Calculated properties

According to rev-vdW-DF2, CH3I adsorbed on Al/Co-terminated CoAl(110) has a ZPE change on adsorption of 0 eV, a Bader charge on the adsorbate (net) of 0.01 e, a ΔΦ<sub>ads</sub> at an area of 0.91 nm² per adsorbate of -0.97 eV and a wavenumber of the stiffest harmonic adsorbate mode of 3099 cm-1.

According to rev-vdW-DF2, Zn atom adsorbed on the Rh(111) surface has a ZPE change on adsorption of 0.02 eV, a Bader charge on the adsorbate (net) of 0.32 e, a ΔΦ<sub>ads</sub> at an area of 1.01 nm² per adsorbate of -0.42 eV and a wavenumber of the stiffest harmonic adsorbate mode of 174 cm-1.

According to rev-vdW-DF2, H<sub>2</sub>O on the Si-terminated (021) facet of TiSi<sub>2</sub> in the C49 structure (axis convention a < c < b) has a ZPE change on adsorption of 0.08 eV, a Bader charge on the adsorbate (net) of -0.04 e, a ΔΦ<sub>ads</sub> at an area of 1.36 nm² per adsorbate of -0.29 eV and a wavenumber of the stiffest harmonic adsorbate mode of 3610 cm-1.

At the rev-vdW-DF2 level, SiF<sub>2</sub>I<sub>2</sub> surface species on a Mo<sub>3</sub>Si(110) slab with silicon termination (remark: some starts fell apart, so it may be short-lived) shows a ZPE change on adsorption of -0.01 eV, a Bader charge on the adsorbate (net) of -0.61 e, a ΔΦ<sub>ads</sub> at an area of 1.35 nm² per adsorbate of 0.54 eV and a wavenumber of the stiffest harmonic adsorbate mode of 871 cm-1.

At the rev-vdW-DF2 level, AlF on Mo(111) shows a ZPE change on adsorption of 0.04 eV, a Bader charge on the adsorbate (net) of 0.06 e, a ΔΦ<sub>ads</sub> at an area of 1.2 nm² per adsorbate of 0.17 eV and a wavenumber of the stiffest harmonic adsorbate mode of 535 cm-1.

According to rev-vdW-DF2, CH<sub>3</sub>CHO adsorbed on the Al/Rh-terminated RhAl(110) surface has a ZPE change on adsorption of 0.05 eV, a Bader charge on the adsorbate (net) of -0.79 e, a ΔΦ<sub>ads</sub> at an area of 1.01 nm² per adsorbate of -0.31 eV and a wavenumber of the stiffest harmonic adsorbate mode of 3024 cm-1.

At the rev-vdW-DF2 level, CO on W(110) shows a ZPE change on adsorption of 0.05 eV, a Bader charge on the adsorbate (net) of -1.06 e, a ΔΦ<sub>ads</sub> at an area of 1.14 nm² per adsorbate of 0.16 eV and a wavenumber of the stiffest harmonic adsorbate mode of 1396 cm-1.

According to rev-vdW-DF2, CO<sub>2</sub> adsorbed on the N/Ti-terminated TiN(100) surface has a ZPE change on adsorption of 0.04 eV, a Bader charge on the adsorbate (net) of -0.52 e, a ΔΦ<sub>ads</sub> at an area of 1.07 nm² per adsorbate of 0.87 eV and a wavenumber of the stiffest harmonic adsorbate mode of 1489 cm-1.

According to rev-vdW-DF2, CHCCCH on Ru(10-15) has a ZPE change on adsorption of 0.02 eV, a Bader charge on the adsorbate (net) of -0.97 e, a ΔΦ<sub>ads</sub> at an area of 1.35 nm² per adsorbate of -0.20 eV and a wavenumber of the stiffest harmonic adsorbate mode of 2998 cm-1.

According to rev-vdW-DF2, CH<sub>3</sub>CH<sub>2</sub>CH<sub>2</sub>N(CH<sub>3</sub>)CH<sub>3</sub> adsorbed on the Ni/Si-terminated NiSi(111) surface has a ZPE change on adsorption of 0.07 eV, a Bader charge on the adsorbate (net) of -0.03 e, a ΔΦ<sub>ads</sub> at an area of 1.16 nm² per adsorbate of -1.29 eV and a wavenumber of the stiffest harmonic adsorbate mode of 3040 cm-1.

At the rev-vdW-DF2 level, Al(N(CH3)2)2(MeCp) adsorbed on Al/Sc-terminated Al3Sc(111) shows a ZPE change on adsorption of 0.03 eV, a ΔΦ<sub>ads</sub> at an area of 2.03 nm² per adsorbate of -0.61 eV and a wavenumber of the stiffest harmonic adsorbate mode of 3136 cm-1.

According to rev-vdW-DF2, the Al(N(CH<sub>3</sub>)<sub>2</sub>)I2 adspecies on (110)-oriented, aluminum-terminated gamma TiAl (remark: some starts fell apart, so it may be short-lived) has a ZPE change on adsorption of 0.03 eV, a Bader charge on the adsorbate (net) of -1.12 e, a ΔΦ<sub>ads</sub> at an area of 1.37 nm² per adsorbate of 0.17 eV and a wavenumber of the stiffest harmonic adsorbate mode of 3005 cm-1.

According to rev-vdW-DF2, SiF<sub>2</sub>I<sub>2</sub> adsorbed on Si-terminated t-MoSi<sub>2</sub>(112) has a ZPE change on adsorption of 0.01 eV, a Bader charge on the adsorbate (net) of -0.04 e, a ΔΦ<sub>ads</sub> at an area of 1.24 nm² per adsorbate of 0.14 eV and a wavenumber of the stiffest harmonic adsorbate mode of 908 cm-1.

According to rev-vdW-DF2, WOI2 adsorbed on Si-terminated tetragonal WSi2(112) (remark: the surface itself rearranges; some starts fell apart, so it may be short-lived) has a ZPE change on adsorption of 0.04 eV, a Bader charge on the adsorbate (net) of -1.55 e, a ΔΦ<sub>ads</sub> at an area of 1.24 nm² per adsorbate of 0.12 eV and a wavenumber of the stiffest harmonic adsorbate mode of 604 cm-1.

At the rev-vdW-DF2 level, CH3NCH2 adsorbed on Si-terminated CoSi2(111) shows a ZPE change on adsorption of 0.07 eV, a Bader charge on the adsorbate (net) of -1.16 e, a ΔΦ<sub>ads</sub> at an area of 1.12 nm² per adsorbate of -0.66 eV and a wavenumber of the stiffest harmonic adsorbate mode of 3010 cm-1.

According to rev-vdW-DF2, Al(iPr-amd)(CH3)2 adsorbed on Cu(111) (iPr-amd: N,N'-diisopropylacetamidinate) has a ZPE change on adsorption of -0.02 eV, a Bader charge on the adsorbate (net) of -0.01 e, a ΔΦ<sub>ads</sub> at an area of 1.41 nm² per adsorbate of -0.39 eV and a wavenumber of the stiffest harmonic adsorbate mode of 3021 cm-1.

According to rev-vdW-DF2, TiCl<sub>4</sub> surface species on an Al<sub>3</sub>Ti(110) slab with aluminum termination has a ZPE change on adsorption of 0.01 eV, a Bader charge on the adsorbate (net) of -1.76 e, a ΔΦ<sub>ads</sub> at an area of 1.4 nm² per adsorbate of 0.33 eV and a wavenumber of the stiffest harmonic adsorbate mode of 306 cm-1.

At the rev-vdW-DF2 level, Al(CH<sub>3</sub>)ClF surface species on a RuAl(100) slab with aluminum termination shows a ZPE change on adsorption of 0.02 eV, a Bader charge on the adsorbate (net) of -0.43 e, a ΔΦ<sub>ads</sub> at an area of 1.07 nm² per adsorbate of 0.50 eV and a wavenumber of the stiffest harmonic adsorbate mode of 2995 cm-1.

According to rev-vdW-DF2, SiCl<sub>3</sub>CH<sub>3</sub> adsorbed on the Co/Si-terminated CoSi(100) surface (remark: an adsorbed state has a lower form, perhaps behind a barrier) has a ZPE change on adsorption of 0.02 eV, a Bader charge on the adsorbate (net) of -0.01 e, a ΔΦ<sub>ads</sub> at an area of 1.17 nm² per adsorbate of -0.37 eV and a wavenumber of the stiffest harmonic adsorbate mode of 3031 cm-1.

At the rev-vdW-DF2 level, the ring species CH(SiI<sub>3</sub>)CHCHCHCH adsorbed on TiSi(210) with Si as the outermost layer (b axis shortest, a axis longest) shows a ZPE change on adsorption of -0.01 eV, a Bader charge on the adsorbate (net) of -0.82 e, a ΔΦ<sub>ads</sub> at an area of 0.97 nm² per adsorbate of -0.23 eV and a wavenumber of the stiffest harmonic adsorbate mode of 3137 cm-1.

According to rev-vdW-DF2, TaI<sub>5</sub> surface species on a TaSi<sub>2</sub>(10-12) slab with silicon termination (remark: some starts fell apart, so it may be short-lived) has a ZPE change on adsorption of 0.01 eV, a Bader charge on the adsorbate (net) of -0.61 e, a ΔΦ<sub>ads</sub> at an area of 1.53 nm² per adsorbate of 0.27 eV and a wavenumber of the stiffest harmonic adsorbate mode of 143 cm-1.

At the rev-vdW-DF2 level, Zn(iPr-amd)(C2H5) adsorbed on Co(0001) (iPr-amd: N,N'-diisopropylacetamidinate) shows a ZPE change on adsorption of -0.01 eV, a Bader charge on the adsorbate (net) of -0.17 e, a ΔΦ<sub>ads</sub> at an area of 1.33 nm² per adsorbate of -1.23 eV and a wavenumber of the stiffest harmonic adsorbate mode of 3057 cm-1.

According to rev-vdW-DF2, CH<sub>2</sub>NH adsorbed on the Si/Ti-terminated Ti<sub>5</sub>Si<sub>3</sub>(0001) surface (remark: the program warned about an electronic state) has a ZPE change on adsorption of 0.03 eV, a Bader charge on the adsorbate (net) of -1.20 e, a ΔΦ<sub>ads</sub> at an area of 1.44 nm² per adsorbate of -0.40 eV and a wavenumber of the stiffest harmonic adsorbate mode of 3241 cm-1.

At the rev-vdW-DF2 level, the SiHCl<sub>3</sub> adsorbate on the Si termination of HfSi(210) (axis convention b < c < a) (remark: some starts fell apart, so it may be short-lived) shows a ZPE change on adsorption of -0.04 eV, a Bader charge on the adsorbate (net) of -1.02 e, a ΔΦ<sub>ads</sub> at an area of 1.07 nm² per adsorbate of 0.44 eV and a wavenumber of the stiffest harmonic adsorbate mode of 1433 cm-1.